First-principles data

According to ωB97M-V//r2SCAN+rVV10 with a CCSD(T) cluster correction, the etch step (*Ge)(*Si)(*SiH)SiF + HF(g) → (*Ge)(*SiH)SiF2 + *SiH (HF breaking the Si-Si back bond; Ge in place of one of the site's Si neighbours) on H-terminated Si(100)-(2×1), one H per dimer atom (surface area of 1.18 nm² per cell) (remark: r2SCAN+rVV10 missed its lab check on barriers) has a barrier height measured from the adsorbed state of 1.90 eV, a transition state energy with respect to the separated reactants of 1.56 eV and a backward reaction barrier of 2.37 eV.